Computed values

| formula | system | method | remark | result |
|---|---|---|---|---|
| SiCl(CH3)3_ads on ruthenium (0001) | - | rev-vdW-DF2 | - | nearest surface Ru distance from adsorbate Cl 2.55 Å; max. C-Si bond length (adsorbate) 1.87 Å; Si–Cl bond length in the adsorbate 2.16 Å |
| chlorotrimethylsilane on the bare RuO2(110) surface | molecularly adsorbed at 0.85 per nm² | vdW-DF2 | at best metastable, as a reacted form is lower in r2SCAN+rVV10 | minimum Cl-Ru distance between adsorbate Cl and surface Ru 2.67 Å |
| SiHCl3 adsorbed on bare RuAl(110) | coverage 1.00 per nm², intact | rev-vdW-DF2 | at best metastable, as a reacted form is lower in r2SCAN+rVV10 | minimum Cl-Ru distance between adsorbate Cl and surface Ru 2.59 Å |